Calculated properties

Cs4IrO4 (No. 12); r²SCAN; hole mass (at 5° from c): 40 m_e
CuCrTiS4 (No. 8); r²SCAN; hole mass (at 20° from the normal to the ab plane): 0.29 m_e; hole mass (along b): 0.66 m_e; hole mass (at 20° from a): 3.3 m_e
Ba3PtAl10O20 (No. 12); r²SCAN; hole mass (along c): 1.1 m_e; hole mass (normal to the bc plane): 30 m_e
BaGeN2 (No. 122); r²SCAN; hole mass (in the ab plane): 1.3 m_e; hole mass (along c): 1.3 m_e
CsLiGa2H8 (R-3); r²SCAN; hole mass (in the ab plane): 2.9 m_e; hole mass (along c): 2.6 m_e
ordered Sr2NBr0.5Cl0.5 (No. 10); r²SCAN; hole mass (along b): 11 m_e; hole mass (along a): 12 m_e; hole mass (normal to the ab plane): 41 m_e
CsSb(SO4)2 (P212121); r²SCAN; hole mass (along a): 6.4 m_e
Cu2TeCl6 (No. 148); r2SCAN+rVV10; hole mass (in the ab plane): 7.2 m_e; hole mass (along c): 11 m_e
SrBiAlS4 (No. 11); r2SCAN+rVV10; hole mass (along b): 0.55 m_e; hole mass (at 11° from the normal to the ab plane): 1.9 m_e; hole mass (at 11° from a): 4.3 m_e
Rb2PbZn2S4 (C2/m); r2SCAN+rVV10; hole mass (along b): 0.66 m_e; hole mass (at 17° from c): 1.2 m_e; hole mass (at 17° from the normal to the bc plane): 4.4 m_e
Cu3PdBr8 (No. 12); r2SCAN+rVV10; hole mass (at 12° from a): 1.5 m_e; hole mass (along b): 5.8 m_e; hole mass (at 12° from the normal to the ab plane): 7.1 m_e
Cu2NiTeO6 (No. 24); r2SCAN+U; hole mass (along c): 5.1 m_e; hole mass (along b): 10 m_e; hole mass (along a): 12 m_e